DFT results

compound	case	functional	remark	result
fluorinated wurtzite ZnO(10-10), with 11.9 F per nm²	ligand transfer F* + SiCl(CH3)3 → Cl* + SiF(CH3)3, which hands Cl to a top Zn atom (originally bonded to 4 F and 1 O), 1.34 nm² cell	r2SCAN+rVV10	not checked against measurements; the surface is metastable, as it has a lower form	most strongly bound state energy found, relative to the isolated reactants -1.82 eV; energy of the separated products relative to the most strongly bound state found 0.88 eV
amorphous Al₂O₃ with 7.2×10¹⁴ F atoms/cm²	ligand transfer F* + Al(C2H5)3 → C2H5* + AlF(C2H5)2, which hands C2H5 to a top Al atom (originally bonded to 2 O and 2 F), 1.11 nm² cell	r2SCAN+rVV10	not checked against measurements; one patch of a glass that a learned potential made; the surface is metastable, as it has a lower form	most strongly bound state energy found, relative to the isolated reactants -2.16 eV; energy of the separated products relative to the most strongly bound state found 1.87 eV
(110) MgF₂	ligand transfer F* + SiCl3(CH3) → Cl* + SiFCl2(CH3), which hands Cl to a top Mg atom (originally bonded to 5 F), 1.58 nm² cell	HSE06-D3(BJ)//r2SCAN+rVV10	not checked against measurements	most strongly bound state energy found, relative to the isolated reactants -1.38 eV
fivefold-coordinated site on the α-AlF₃ (011̄2) surface	ligand transfer F* + BCl3 → Cl* + BFCl2, which hands Cl to a top Al atom (originally bonded to 5 F; already with 1 Cl in place of as many F), 1.92 nm² cell	HSE06-D3(BJ)//r2SCAN+rVV10	not checked against measurements	most strongly bound state energy found, relative to the isolated reactants -1.36 eV